First-principles data

Task: estimate the LDA result for polar orthorhombic (Pca21) ZrO2 with Se on 1.56% of the anion sites (stress-free, Zr32O63Se cell, single domain, axis 1 the long one and 3 along the polarization as counted from fluorite) (remark: not checked against measurements).
Answer: piezoelectric tensor component e$_{33}$ -1.77 C/m2, piezoelectric tensor component e$_{31}$ -1.21 C/m2, piezoelectric tensor component e$_{32}$ -1.71 C/m2, piezoelectric tensor component e$_{15}$ -0.20 C/m2 and piezoelectric tensor component e$_{24}$ 0.78 C/m2

Task: estimate the HSE06 result for wurtzite AlN co-doped with Zn (8.33% of cation sites) and Ta (4.17% of cation sites) (stress-free, one quasi-random Al42Zn4Ta2N48 cell, single domain) (remark: not checked against measurements).
Answer: piezoelectric tensor component e$_{33}$ 1.60 C/m2, piezoelectric tensor component e$_{31}$ -0.57 C/m2, piezoelectric tensor component e$_{15}$ -0.30 C/m2 and thin-film piezoelectric stress constant e31,f (clamped) -1.11 C/m2

Task: estimate the PBEsol result for La-substituted wurtzite AlN (8.33% cation-site substitution) (stress-free, one quasi-random Al44La4N48 cell, single domain) (remark: not checked against measurements).
Answer: piezoelectric tensor component e$_{33}$ 1.61 C/m2, piezoelectric tensor component e$_{31}$ -0.63 C/m2, piezoelectric tensor component e$_{15}$ -0.47 C/m2 and thin-film piezoelectric stress constant e31,f (clamped) -1.19 C/m2

Task: estimate the PBEsol result for polar orthorhombic Hf$_{0.5}$Zr$_{0.5}$O$_{2}$ (space group 29) with cation-site Gd at 6.25% and compensating O vacancies on 1.56% of the O sublattice ((001) film at +3% biaxial strain, one quasi-random Hf15Zr15Gd2O63 cell, single domain, axis 1 the long one and 3 along the polarization as counted from fluorite) (remark: not checked against measurements).
Answer: piezoelectric tensor component e$_{33}$ -2.42 C/m2, piezoelectric tensor component e$_{31}$ -3.87 C/m2, piezoelectric tensor component e$_{32}$ -2.36 C/m2, piezoelectric tensor component e$_{15}$ -0.76 C/m2 and piezoelectric tensor component e$_{24}$ 0.31 C/m2

Task: estimate the HSE06 result for polar orthorhombic ZrO$_{2}$ (space group 29) with cation-site La at 6.25% and compensating O vacancies on 1.56% of the O sublattice (stress-free, one quasi-random Zr30La2O63 cell, single domain, axis 1 the long one and 3 along the polarization as counted from fluorite) (remark: not checked against measurements).
Answer: piezoelectric tensor component e$_{33}$ -1.41 C/m2, piezoelectric tensor component e$_{31}$ -2.01 C/m2, piezoelectric tensor component e$_{32}$ -1.82 C/m2, piezoelectric tensor component e$_{15}$ -0.42 C/m2 and piezoelectric tensor component e$_{24}$ 0.58 C/m2

Q: What does HSE06 give for wurtzite Al0.67Sc0.33N with Zn on 8.33% of the cation sites and O on 8.33% of the anion sites (stress-free, one quasi-random Al28Sc16Zn4N44O4 cell, single domain) (remark: not checked against measurements)?
A: The piezoelectric tensor component e$_{33}$ is 2.98 C/m2, the piezoelectric tensor component e$_{31}$ is -0.76 C/m2, the piezoelectric tensor component e$_{15}$ is -0.21 C/m2 and the thin-film piezoelectric stress constant e31,f (clamped) is -2.86 C/m2.

Task: estimate the r2SCAN+rVV10 result for wurtzite AlN co-doped with Mg (16.7% of cation sites) and Hf (16.7% of cation sites) ((0001) film at -3% biaxial strain, one quasi-random Al32Mg8Hf8N48 cell, single domain) (remark: not checked against measurements).
Answer: piezoelectric tensor component e$_{33}$ 1.51 C/m2, piezoelectric tensor component e$_{31}$ -0.76 C/m2, piezoelectric tensor component e$_{15}$ -0.53 C/m2 and thin-film piezoelectric stress constant e31,f (clamped) -1.37 C/m2

Q: What does PBEsol give for polar orthorhombic Hf$_{0.5}$Zr$_{0.5}$O$_{2}$ (space group 29) with cation-site Sc at 12.5% and compensating O vacancies on 3.12% of the O sublattice ((001) film at +2% biaxial strain, one quasi-random Hf14Zr14Sc4O62 cell, single domain, axis 1 the long one and 3 along the polarization as counted from fluorite) (remark: not checked against measurements)?
A: The piezoelectric tensor component e$_{33}$ is -1.52 C/m2, the piezoelectric tensor component e$_{31}$ is -1.89 C/m2, the piezoelectric tensor component e$_{32}$ is -1.63 C/m2, the piezoelectric tensor component e$_{15}$ is -0.29 C/m2 and the piezoelectric tensor component e$_{24}$ is 0.55 C/m2.

Task: estimate the r2SCAN+rVV10 result for wurtzite AlN co-doped with Ca (16.7% of cation sites) and Zr (16.7% of cation sites) (stress-free, one quasi-random Al32Ca8Zr8N48 cell, single domain) (remark: not checked against measurements).
Answer: piezoelectric tensor component e$_{33}$ 1.80 C/m2, piezoelectric tensor component e$_{31}$ -0.75 C/m2, piezoelectric tensor component e$_{15}$ -0.33 C/m2 and thin-film piezoelectric stress constant e31,f (clamped) -1.70 C/m2

Task: estimate the PBEsol result for polar orthorhombic HfO$_{2}$ (space group 29) with cation-site Al at 6.25% and compensating O vacancies on 1.56% of the O sublattice ((111) film at +1% biaxial strain, one quasi-random Hf30Al2O63 cell, single domain, axis 1 the long one and 3 along the polarization as counted from fluorite) (remark: not checked against measurements).
Answer: piezoelectric tensor component e$_{33}$ -1.34 C/m2, piezoelectric tensor component e$_{31}$ -2.23 C/m2, piezoelectric tensor component e$_{32}$ -1.65 C/m2, piezoelectric tensor component e$_{15}$ -0.42 C/m2 and piezoelectric tensor component e$_{24}$ 0.78 C/m2

Q: What does r2SCAN+rVV10 give for polar orthorhombic (Pca21) ZrO2 with Ge on 6.25% of the cation sites ((001) film at +1% biaxial strain, one quasi-random Zr30Ge2O64 cell, single domain, axis 1 the long one and 3 along the polarization as counted from fluorite) (remark: not checked against measurements)?
A: The piezoelectric tensor component e$_{33}$ is -2.07 C/m2, the piezoelectric tensor component e$_{31}$ is -2.55 C/m2, the piezoelectric tensor component e$_{32}$ is -2.05 C/m2, the piezoelectric tensor component e$_{15}$ is -0.46 C/m2 and the piezoelectric tensor component e$_{24}$ is 0.91 C/m2.

Task: estimate the LDA result for wurtzite ZnO with Na on 16.7% of the cation sites and Al on 16.7% of the cation sites (stress-free, one quasi-random Zn32Na8Al8O48 cell, single domain) (remark: not checked against measurements).
Answer: piezoelectric tensor component e$_{33}$ 1.24 C/m2, piezoelectric tensor component e$_{31}$ -0.55 C/m2, piezoelectric tensor component e$_{15}$ -0.46 C/m2 and thin-film piezoelectric stress constant e31,f (clamped) -1.23 C/m2

Q: What does LDA give for wurtzite GaN co-doped with Ca (16.7% of cation sites) and Sn (16.7% of cation sites) (stress-free, one quasi-random Ga32Ca8Sn8N48 cell, single domain) (remark: not checked against measurements; the gap is narrow, which makes responses unsure)?
A: The piezoelectric tensor component e$_{33}$ is 1.17 C/m2, the piezoelectric tensor component e$_{31}$ is -0.54 C/m2, the piezoelectric tensor component e$_{15}$ is -0.37 C/m2 and the thin-film piezoelectric stress constant e31,f (clamped) is -1.00 C/m2.

Task: estimate the HSE06 result for Zr-doped Pca21 HfO$_{2}$, 25% of cation sites, with (010)-layered dopants occupying adjacent cation planes in sequence (stress-free, Hf24Zr8O64 cell, single domain, axis 1 the long one and 3 along the polarization as counted from fluorite) (remark: not checked against measurements).
Answer: piezoelectric tensor component e$_{33}$ -1.32 C/m2, piezoelectric tensor component e$_{31}$ -1.88 C/m2, piezoelectric tensor component e$_{32}$ -1.49 C/m2, piezoelectric tensor component e$_{15}$ -0.30 C/m2 and piezoelectric tensor component e$_{24}$ 0.56 C/m2

Q: What does PBEsol give for orthorhombic Pca2₁ HfO$_{2}$ ((011) film at -2% biaxial strain, single domain, axis 1 the long one and 3 along the polarization as counted from fluorite) (remark: not checked against measurements)?
A: The piezoelectric tensor component e$_{33}$ is -1.37 C/m2, the piezoelectric tensor component e$_{31}$ is -0.96 C/m2, the piezoelectric tensor component e$_{32}$ is -1.23 C/m2, the piezoelectric tensor component e$_{15}$ is -0.03 C/m2 and the piezoelectric tensor component e$_{24}$ is 0.84 C/m2.

Task: estimate the r2SCAN+rVV10 result for polar orthorhombic (Pca21) ZrO2 with La on 12.5% of the cation sites and Ta on 12.5% of the cation sites (stress-free, one quasi-random Zr24La4Ta4O64 cell, single domain, axis 1 the long one and 3 along the polarization as counted from fluorite) (remark: not checked against measurements; the polar phase is strongly distorted; functionals disagree widely).
Answer: piezoelectric tensor component e$_{33}$ -2.43 C/m2

Q: What does PBEsol give for polar orthorhombic Hf$_{0.5}$Zr$_{0.5}$O$_{2}$ (space group 29) with cation-site Ba at 3.12% and compensating O vacancies on 1.56% of the O sublattice ((001) film at +3% biaxial strain, one quasi-random Zr16Hf15BaO63 cell, single domain, axis 1 the long one and 3 along the polarization as counted from fluorite) (remark: not checked against measurements)?
A: The piezoelectric tensor component e$_{33}$ is -2.91 C/m2, the piezoelectric tensor component e$_{31}$ is -5.11 C/m2, the piezoelectric tensor component e$_{32}$ is -3.08 C/m2, the piezoelectric tensor component e$_{15}$ is -0.93 C/m2 and the piezoelectric tensor component e$_{24}$ is 0.12 C/m2.

Q: What does r2SCAN+rVV10 give for wurtzite AlN co-doped with Ca (25% of cation sites) and Hf (25% of cation sites) (stress-free, one quasi-random Al24Ca12Hf12N48 cell, single domain) (remark: not checked against measurements)?
A: The piezoelectric tensor component e$_{33}$ is 2.58 C/m2, the piezoelectric tensor component e$_{31}$ is -0.60 C/m2, the piezoelectric tensor component e$_{15}$ is -0.29 C/m2 and the thin-film piezoelectric stress constant e31,f (clamped) is -2.49 C/m2.

Task: estimate the HSE06 result for wurtzite GaN co-doped with Ca (4.17% of cation sites) and Hf (4.17% of cation sites) (stress-free, one quasi-random Ga44Ca2Hf2N48 cell, single domain) (remark: not checked against measurements).
Answer: piezoelectric tensor component e$_{33}$ 0.97 C/m2, piezoelectric tensor component e$_{31}$ -0.44 C/m2, piezoelectric tensor component e$_{15}$ -0.29 C/m2 and thin-film piezoelectric stress constant e31,f (clamped) -0.73 C/m2

Q: What does r2SCAN give for wurtzite AlN with Zn on 16.7% of the cation sites and Ta on 8.33% of the cation sites (stress-free, one quasi-random Al36Zn8Ta4N48 cell, single domain) (remark: not checked against measurements)?
A: The piezoelectric tensor component e$_{33}$ is 1.49 C/m2, the piezoelectric tensor component e$_{31}$ is -0.48 C/m2, the piezoelectric tensor component e$_{15}$ is -0.25 C/m2 and the thin-film piezoelectric stress constant e31,f (clamped) is -0.98 C/m2.

Q: What does r2SCAN+rVV10 give for wurtzite Al0.75Sc0.25N with Y on 2.08% of the cation sites (stress-free, one quasi-random Al35Sc12YN48 cell, single domain) (remark: not checked against measurements)?
A: The piezoelectric tensor component e$_{33}$ is 2.23 C/m2, the piezoelectric tensor component e$_{31}$ is -0.71 C/m2, the piezoelectric tensor component e$_{15}$ is -0.30 C/m2 and the thin-film piezoelectric stress constant e31,f (clamped) is -1.89 C/m2.

Q: What does r2SCAN+rVV10 give for orthorhombic Pca2₁ Hf$_{0.5}$Zr$_{0.5}$O$_{2}$ ((101) film at -1% biaxial strain, one quasi-random Hf16Zr16O64 cell, single domain, axis 1 the long one and 3 along the polarization as counted from fluorite) (remark: not checked against measurements)?
A: The piezoelectric tensor component e$_{33}$ is -1.65 C/m2, the piezoelectric tensor component e$_{31}$ is -1.49 C/m2, the piezoelectric tensor component e$_{32}$ is -1.80 C/m2, the piezoelectric tensor component e$_{15}$ is -0.23 C/m2 and the piezoelectric tensor component e$_{24}$ is 0.67 C/m2.

Task: estimate the PBEsol result for wurtzite AlN co-doped with Ca (16.7% of cation sites) and Hf (16.7% of cation sites) ((0001) film at +3% biaxial strain, one quasi-random Al32Ca8Hf8N48 cell, single domain) (remark: not checked against measurements).
Answer: piezoelectric tensor component e$_{33}$ 2.76 C/m2, piezoelectric tensor component e$_{31}$ -0.51 C/m2, piezoelectric tensor component e$_{15}$ -0.13 C/m2 and thin-film piezoelectric stress constant e31,f (clamped) -2.49 C/m2

Task: estimate the LDA result for In-substituted wurtzite Al$_{0.83}$Sc$_{0.17}$N (2.08% cation-site substitution) (stress-free, one quasi-random Al39Sc8InN48 cell, single domain) (remark: not checked against measurements).
Answer: piezoelectric tensor component e$_{33}$ 2.06 C/m2, piezoelectric tensor component e$_{31}$ -0.73 C/m2, piezoelectric tensor component e$_{15}$ -0.34 C/m2 and thin-film piezoelectric stress constant e31,f (clamped) -1.71 C/m2

Q: What does r2SCAN+rVV10 give for Pca2_1 ZrO$_{2}$:(Y,Ti) with 6.25% Y and 3.12% Ti on the cation sublattice and 1.56% charge-compensating V_O on the O sublattice (stress-free, one quasi-random Zr29Y2TiO63 cell, single domain, axis 1 the long one and 3 along the polarization as counted from fluorite) (remark: not checked against measurements; functionals disagree widely)?
A: The piezoelectric tensor component e$_{33}$ is -1.46 C/m2.

Q: What does r2SCAN give for wurtzite AlN co-doped with Ca (8.33% of cation sites) and Si (8.33% of cation sites) ((0001) film at +2% biaxial strain, one quasi-random Al40Ca4Si4N48 cell, single domain) (remark: not checked against measurements)?
A: The piezoelectric tensor component e$_{33}$ is 1.86 C/m2, the piezoelectric tensor component e$_{31}$ is -0.41 C/m2, the piezoelectric tensor component e$_{15}$ is -0.20 C/m2 and the thin-film piezoelectric stress constant e31,f (clamped) is -1.10 C/m2.

Task: estimate the PBEsol result for B-substituted wurtzite AlN (16.7% cation-site substitution) (stress-free, one quasi-random Al40B8N48 cell, single domain) (remark: not checked against measurements).
Answer: piezoelectric tensor component e$_{33}$ 1.37 C/m2, piezoelectric tensor component e$_{31}$ -0.55 C/m2, piezoelectric tensor component e$_{15}$ -0.22 C/m2 and thin-film piezoelectric stress constant e31,f (clamped) -0.97 C/m2

Task: estimate the r2SCAN+rVV10 result for In-substituted wurtzite GaN (25% cation-site substitution) (stress-free, one quasi-random Ga36In12N48 cell, single domain) (remark: not checked against measurements).
Answer: piezoelectric tensor component e$_{33}$ 0.95 C/m2, piezoelectric tensor component e$_{31}$ -0.50 C/m2, piezoelectric tensor component e$_{15}$ -0.35 C/m2 and thin-film piezoelectric stress constant e31,f (clamped) -0.78 C/m2

Task: estimate the HSE06 result for Lu-substituted wurtzite Al$_{0.83}$Sc$_{0.17}$N (8.33% cation-site substitution) (stress-free, one quasi-random Al36Sc8Lu4N48 cell, single domain) (remark: not checked against measurements).
Answer: piezoelectric tensor component e$_{33}$ 2.19 C/m2, piezoelectric tensor component e$_{31}$ -0.72 C/m2, piezoelectric tensor component e$_{15}$ -0.28 C/m2 and thin-film piezoelectric stress constant e31,f (clamped) -1.85 C/m2

Q: What does r2SCAN+rVV10 give for In-substituted wurtzite AlN (16.7% cation-site substitution) ((0001) film at -2% biaxial strain, one quasi-random Al40In8N48 cell, single domain) (remark: not checked against measurements)?
A: The piezoelectric tensor component e$_{33}$ is 1.05 C/m2, the piezoelectric tensor component e$_{31}$ is -0.72 C/m2, the piezoelectric tensor component e$_{15}$ is -0.49 C/m2 and the thin-film piezoelectric stress constant e31,f (clamped) is -1.00 C/m2.

Task: estimate the LDA result for wurtzite Al0.75Sc0.25N with La on 8.33% of the cation sites (stress-free, one quasi-random Al32Sc12La4N48 cell, single domain) (remark: not checked against measurements).
Answer: piezoelectric tensor component e$_{33}$ 2.54 C/m2, piezoelectric tensor component e$_{31}$ -0.70 C/m2, piezoelectric tensor component e$_{15}$ -0.47 C/m2 and thin-film piezoelectric stress constant e31,f (clamped) -2.12 C/m2

Q: What does PBEsol give for polar orthorhombic HfO$_{2}$ (space group 29) with cation-site Eu at 12.5% and compensating O vacancies on 3.12% of the O sublattice (stress-free, one quasi-random Hf28Eu4O62 cell, single domain, axis 1 the long one and 3 along the polarization as counted from fluorite) (remark: not checked against measurements)?
A: The piezoelectric tensor component e$_{33}$ is -0.75 C/m2, the piezoelectric tensor component e$_{31}$ is -0.15 C/m2, the piezoelectric tensor component e$_{32}$ is -1.03 C/m2, the piezoelectric tensor component e$_{15}$ is 0.24 C/m2 and the piezoelectric tensor component e$_{24}$ is 0.69 C/m2.